Computed values

Within r2SCAN+rVV10, Cl₂ on the hydroxylated (-111) facet of monoclinic-phase ZrO₂ bearing 4.5 bridging OH nm⁻² (intact molecule, surface coverage 0.75 nm^-2) (remark: at best metastable, as a reacted form is lower in r2SCAN+rVV10; a bond of the surface opens) is found to have a substrate deformation energy E_def,sub of 1.15 eV, an adsorbate distortion energy of 0.72 eV, an E_int between the deformed adsorbate and surface of -2.80 eV, an E_ads,nl (nonlocal dispersion part of the adsorption energy) of -0.26 eV, a change in zero-point energy upon adsorption of 0.03 eV and a harmonic wavenumber of the highest-frequency adsorbate mode of 369 cm-1. Within a collision-limit estimate on CCSD(T)//PBE0-D3(BJ), the gas-phase reaction GeMe3(NSi2H6) → GeMe3 + NSi2H6 (NSi2H6: disilylamido) (remark: not checked against measurements) is found to have a log10 of the upper limit to the high-pressure-limit rate constant (s⁻¹) at 200 °C of -26.1, a log10 of the upper limit to the high-pressure-limit rate constant (s⁻¹) at 300 °C of -18.2 and a log10 of the upper limit to the high-pressure-limit rate constant (s⁻¹) at 400 °C of -12.6. An O atom (bonded to 2 Ga and 2 Zn; 3.91 Å from the defect) at an O vacancy holding one H (charge +1; as H on metal; the missing O was bonded to 2 Ga and 1 Zn; nearest metals Ga at 1.8 Å, Zn at 2.0 Å, Ga at 2.8 Å, Zn at 3.2 Å and In at 3.3 Å) in amorphous InGaZnO4 was studied in LAK on r2SCAN geometries (remark: such values missed their lab check; a learned potential made the glass; the sign means little, as η is near 1), where its ¹⁷O quadrupolar coupling constant C_Q equals -1.32 MHz. Within ωB97M-V//ωB97X-D3(BJ), an intermediate of the gas-phase ligand exchange Mo(CH2CHCH2)Cp(CO)2 + BH3 → MoHCp(CO)2 + BH2CH2CHCH2 (spin singlet, original and newly formed bonds coexisting) (remark: not checked against measurements) is found to have an enthalpy relative to the separated reactants at 298 K of -58.5 kJ/mol. An O vacancy (charge +1; the missing O was bonded to 4 Zn; nearest metals Zn at 1.8 Å, Zn at 1.9 Å, Zn at 2.0 Å, Zn at 2.4 Å and Zn at 3.1 Å) in amorphous Ga-Zn oxide (Ga:Zn = 1:5) was studied in HSE06 on r2SCAN geometries (remark: not checked against measurements; a learned potential made the glass; this form is never the stable one in HSE06), where its standard deviation of the full EPR spectrum due to In, Ga and H hyperfine splittings equals 1.4 mT, its square root of the second central moment of the full EPR spectrum due to In, Ga and H hyperfine interactions without the nucleus contributing most equals 1.2 mT and its spin-density participation ratio normalised to a cell of about 150 atoms equals 0.054. Within RPBE//rev-vdW-DF2, the reaction SiClI3* → SiI3* + Cl* on Si-terminated C54-TiSi2(111) (remark: only an estimate, as no saddle converged) is found to have a transition-state level on the energy profile, with the gas-phase reactant as zero of 0.82 eV. gaseous WH2 (name: tungsten dihydride) was studied in PBE0-D3(BJ)//ωB97X-D3(BJ) (remark: not checked against measurements), where its vertical ionization energy equals 8.41 eV, its adiabatic ionisation potential (AIP) for forming the rearranged cation equals 8.33 eV, its EA_vert equals 0.59 eV, its adiabatic electron affinity Eea equals 0.75 eV and its vertical electron detachment energy of the anion equals 1.92 eV. Within transition-state theory with Eckart tunneling on ωB97M-V//ωB97X-D3(BJ), the gas-phase reaction HF + cyclo[NHSiH2NHSiH2] → NH2SiH2NHSiH2F (second reactant: a molecular model of a silazane ring of two Si; surface modeled: silicon nitride) (remark: not checked against measurements; a structure keeps a stray imaginary mode) is found to have a log10 P_rxn (per collision, T = 100 °C, high-pressure limit) of -8.5, a log10 P_rxn (per collision, T = 200 °C, high-pressure limit) of -7.6, a log10 P_rxn (per collision, T = 300 °C, high-pressure limit) of -6.9 and a log10 P_rxn (per collision, T = 400 °C, high-pressure limit) of -6.5. The reaction Al* + F* + SiBr4(g) → AlBr* + SiFBr3(g) at a top Al atom (originally bonded to 5 F) on α-AlF₃(01-12), 5c site (1.92 nm² supercell) was studied in ωB97M-V//r2SCAN+rVV10 (remark: not checked against measurements; a state may be metastable), where its reaction energy of ligand uptake equals 0.46 eV. SiMe3(NHSiMe3) adsorbed on α-quartz SiO2(0001) with 9.7 geminal silanols per nm² (intact molecule, surface coverage 0.70 nm^-2) was studied in r2SCAN+rVV10, where its substrate deformation energy E_def,sub equals 0.32 eV, its adsorbate distortion energy equals 0.11 eV, its E_int between the deformed adsorbate and surface equals -1.19 eV and its E_ads,nl (nonlocal dispersion part of the adsorption energy) equals -0.45 eV. Within r2SCAN+rVV10, the etch step *Mo + *Cl → MoCl(g) (the Mo is an adatom, and takes Cl from the terrace) on Mo(110) with 0.9 Cl per nm² on its terrace (1.12 nm² cell) is found to have a molybdenum-chlorine distance in the transition-state geometry, for the bond that forms of 2.91 Å, a Mo–Cl distance at the saddle point, shorter of two bonds broken by the reaction of 3.24 Å, a Mo-Cl distance at the transition state, a bond that the reaction breaks, longer of two of 4.48 Å and a minimum possible magnitude of the TS imaginary frequency of 76 cm-1. Within r2SCAN+rVV10, In-doped wurtzite GaN with In on 8.33% of cation sites ((0001) film, in-plane biaxial strain +2%, a single quasi-random Ga₄₄In₄N₄₈ configuration) (remark: this method missed its lab check) is found to have a high-frequency relative permittivity ε∞ perpendicular to c of 5.75 and an εzz^∞ (z ∥ c) of 5.76. Within r2SCAN with a full core hole, an O atom (neighbours Ga at 1.82 Å (which has 4 O), Zn at 1.88 Å (4 O), In at 2.21 Å (6 O)) in amorphous mixed oxide of indium, gallium and zinc in the atomic proportions 1:1:4 (sample 2, generated by quenching, no defect introduced, smeared by 1 eV, energy axis anchored to the peak position measured for ZnO) (remark: such values missed their lab check; a learned potential made the glass) is found to have an O K-edge onset energy (σ = 0.25 Mb) of 532.27 eV, a center of gravity of the O K-edge absorption from 528 to 548 eV of 538.32 eV, an energy position of peak 1 of 2 in the O K-edge X-ray absorption near-edge structure of 534.5 eV and an O K-edge absorption peak energy (2nd of 2 peaks) of 544.1 eV. Within r2SCAN+rVV10//rev-vdW-DF2, CH₃Cl* dissociation into CH₃* + Cl* on ScSi(010) (Sc/Si termination, c < a < b setting) (remark: not checked against measurements; the program warned about an electronic state) is found to have a reaction energy for separately adsorbed reactants and products of -2.85 eV. Within DFT-HSE06, CsCl-type IrGa (crystal structure from r2SCAN) is found to have a mean Fermi velocity vF of 9.55 ×10⁵ m/s. The reaction SiHCl3(g) → SiHCl2* + Cl* (dissociative adsorption) at the two atoms of one dimer (bare Si and bare Si) on H-covered silicon (001) surface with 2×1 periodicity, apart from the reaction site, containing one P atom in the nearest like top-layer site not bonded to the reaction site (no H bonded to P, surface unit cell of 2.36 nm²) was studied in transition-state theory on r2SCAN+rVV10 (remark: this method missed its lab check on barriers), where its log10 of the number of barrier crossings per second per free site from the gas at 1 Torr, 400 °C equals 2.0, its log10 of the number of barrier crossings per second per free site from the gas at 1 Torr, 600 °C equals 1.9, its log10 of the number of barrier crossings per second per free site from the gas at 1 Torr, 800 °C equals 1.9, its log10 of the number of barrier crossings per second per free site from the gas at 1 Torr, 1000 °C equals 1.9, its log10[k(400 °C)/s⁻¹], starting from the adsorbed state equals 10.5 and its log10[k(600 °C)/s⁻¹], starting from the adsorbed state equals 10.8. the gas-phase dissociative ionization e⁻ + SiMeCl3 → SiMeCl2⁺ + Cl + 2 e⁻ was studied in B2GP-PLYP-D3(BJ)//ωB97X-D3(BJ) (remark: not checked against measurements), where its thermochemical onset at 0 K equals 11.96 eV. the gas-phase dissociation Zr(MeCp)2 → Zr(MeCp) + MeCp was studied in PBE0-D3(BJ)//ωB97X-D3(BJ) (remark: not checked against measurements; a ground state's spin is unsure), where its D_0 equals 4.65 eV. Within rev-vdW-DF2, B substituting for one Ru atom at a depth of 2.3 Å in Ru(10-11) (remark: this method missed its lab check on pure metals; a host atom moved far off its site) is found to have a substitutional incorporation energy (B source: gaseous BH₃ minus 3/2 H₂, Ru sink: crystalline Ru) of 0.69 eV and an energy of segregation from the corresponding site 4.4 Å deep to this site (negative if favorable) of -0.18 eV. A free-standing (0001) slab, 0.21 nm thick, of VSi₂ (No. 180) (number of atomic layers N = 1) was studied in RPBE on rescaled r2SCAN geometries (remark: not checked against measurements), where its formation energy per atom relative to the parent bulk crystal at 0 K equals 1.395 eV atom⁻¹ and its excess energy per unit nominal surface area at 0 K equals 1.84 J m⁻². Within r2SCAN-D4//PBE0-D3(BJ), the gas-phase reaction Hf(NMe2)3(NC4H8) → Hf(NMe2)3 + NC4H8 (NC4H8: pyrrolidino) (remark: not checked against measurements) is found to have a bond dissociation enthalpy at 298 K of 356.3 kJ/mol. gaseous SnCl3(OiPr) (name: trichloro(isopropoxo)tin) was studied in ωB97M-V without VV10//ωB97X-D3(BJ), where its electric dipole moment equals 2.19 D. the gas-phase dissociation GaCl2(NC4H8)⁺ → GaCl2 + NC4H8⁺ (rearranged) (ligand: pyrrolidino) was studied in ωB97M-V//ωB97X-D3(BJ) (remark: not checked against measurements), where its energy change on dissociation at 0 K equals 0.23 eV. Zn-Si codoped zincblende AlN with 8.33% and 8.33% of the cations replaced, respectively (relaxed lattice parameters and positions (zero stress), one Al₄₀Zn₄Si₄N₄₈ SQS, no configurational averaging) was studied in DFT-PBEsol (remark: not checked against measurements), where its lattice constant a equals 4.373 Å.